Simulation summary

| crystal | space group | system | method | c-axis lattice parameter [angstrom] | density [g/cm3] | mean nearest-neighbour distance [angstrom] | smallest first-neighbour distance of oxygen [angstrom] | maximum distance from O to its first-shell neighbors [angstrom] | (10-10) out-of-plane strain [%] |
|---|---|---|---|---|---|---|---|---|---|
| trigonal YLaO3 | P3m1, No. 156 | -0.5% biaxial strain in the (10-10) plane | DFT (PBEsol) | 5.882 | 6.286 | 2.304 | 2.199 | 3.090 | 0.646 |